At the PBEsol+SOC level, CrAuF6 (R-3) (remark: doubtful: the moment doesn't fit the electron count, so bands are partly filled on this k-mesh) shows a max. atomic spin moment ms of 2.191 μB and a maximum on-site orbital magnetic moment (absolute value) of 0.355 μB.
At the N12 level, MnMg3O4 (Cmmm, #65) shows a max. atomic spin moment ms of 4.331 μB.
According to r2SCAN+rVV10, Li2MnSiO4 (Pmn21) has a max. atomic spin moment ms of 4.215 μB.
According to HSE12s, V substituting for Ta (site 2 of 2) in 6R-TaS2 (R3m) (1 in 8) has a max. atomic spin moment ms of 1.971 μB.